Cu3Ni3Sb2 (space group Fmmm) / revTPSS / theoretical E_gap: 0.00 eV
Ni6Zn2Ge, slab cut parallel to the (10-10) plane, about 12 Å thick (on the ordered crystal's own axes) / GGA-PBEsol / vacuum work function: 4.92 eV
Y2Sc6Sb3As5 (space group Imm2) / SevenNet-l3i5 (machine-learned potential) / transverse acoustic velocity v_T in polycrystalline form: 2.527 km s⁻¹ / Debye temperature from elastic wave velocities: 292.5 K
Ag5Cu (space group P-3m1), Li(Cu) center, 1 in 4 / HSE / energy of substitution: -0.67 eV